First-principles data

Compound  Space group  System  Theory  Result
potassium hydrosulfide  Cmcm, #63  As<sub>S</sub>, 1 in 8  PBEsol  net spin moment of the cell 1 μB; largest spin moment on one atom 0.289 μB
Ca<sub>5</sub>MgTe<sub>6</sub>  C2/m, #12  -  PBEsol  hole mass (harmonic mean over directions) 0.302 m_e